{"formula": "FePt2Ni", "sg": "C2/m", "xc": "MACE-MPA-0 (machine-learned potential)", "V/N [Å^3/atom]": 13.8}
{"formula": "AlBAs2", "sg": "R3m", "xc": "revPBE+D3(BJ)", "computed Eg^dir [eV]": 0.465}
{"formula": "Ba2ZrSnO6", "sg": "P4/mmm", "case": "N_O center (next to 1 Sn and 1 Zr), substitution level 1/24", "xc": "GGA-PBEsol", "net spin magnetization integrated over the cell [μB]": 1, "highest spin magnetic moment among all atomic sites [μB]": 0.576}
{"formula": "Pb3CdSn2TeSe5", "sg": "Cmmm", "xc": "DFT-LDA", "computed bandgap energy [eV]": 0.00}
{"formula": "Bi2Te3", "sg": "R-3m", "case": "two-dimensional structure, 1-layer-thick film", "xc": "HSE06@PBE", "electron affinity (EA) [eV]": 4.12, "lab value": "Bi2Te3 (R-3m): electron affinity 5.2 eV"}
{"formula": "Hg2Sb2Se5S", "case": "two-dimensional structure", "xc": "PBEsol+D3", "computed bandgap energy [eV]": 0.70}
{"formula": "GeSc2Sb2Te7", "sg": "P3m1", "case": "I_Te center (site 3 of 7), substitution level 1/21", "xc": "r²SCAN", "computed largest gap near EF [eV]": 0.683, "computed HOMO-LUMO gap [eV]": 0.000}
{"formula": "WTiC2", "sg": "R-3m", "case": "(11-20)-oriented surface, 9.1 Å thick film", "xc": "GGA-PBE", "DOS within ~0.2 eV of EF [states/eV per atom]": 0.362}
{"formula": "ST12 Ge", "case": "(001)-oriented surface, H-capped slab of thickness 5.3 Å", "xc": "GGA-PBE", "computed Eg^dir [eV]": 1.937}
{"formula": "HfZrTiGeO8", "sg": "I-4", "xc": "GGA-PBEsol", "remark": "doubtful: it includes the strain energy of another functional's geometry", "excess enthalpy over a mechanical mixture of I-4 HfZrGe2O8 and I-4 HfZrTi2O8 [meV/atom]": -8.357}
{"formula": "NiO", "sg": "R-3m", "case": "neutral V_Ni center, 28-atom simulation cell", "xc": "PBE+U", "net spin magnetization integrated over the cell [μB]": 0.000, "highest spin magnetic moment among all atomic sites [μB]": 1.679}
{"formula": "TiPdSi2", "sg": "Pmc21", "xc": "WC", "DOS within ~0.2 eV of EF [states/eV per atom]": 0.429}